DFT results

compound, symmetry, functional, result
MgZn2P2, "P42/nmc, #137", DFT (r2SCAN), ρ_calc 3.75 g/cm^3; energy relative to competing phases 50 meV per atom; cohesive energy 2.72 eV per atom
Li2Mg4NiMnO8, I4/mmm, r2SCAN+rVV10, ρ_calc 4.26 g/cm^3; energy relative to competing phases 110 meV per atom; cohesive energy 5.03 eV per atom
KIrS2, "R-3m, #166", r2SCAN+rVV10, ρ_calc 6.24 g/cm^3; energy relative to competing phases -82 meV per atom; cohesive energy 4.55 eV per atom
AuOBr, "Cmme, #67", r2SCAN+D4, ρ_calc 6.57 g/cm^3; energy relative to competing phases 44 meV per atom